DFT results

| formula | symmetry | system | method | remark | result |
|---|---|---|---|---|---|
| Ba2LaNbO6 | C2/m, No. 12 | In dopant on a Nb site (InNb), 1-in-4 replacement | DD-RSH-CAM | doubtful | total spin magnetic moment of the cell 0.500 μ_B; maximum site-projected spin moment 0.482 μ_B |
| Bi2Si3O9 | P63/m | Y substituting for Bi, 1 in 4 | PBEsol | - | substitution energy -5.66 eV |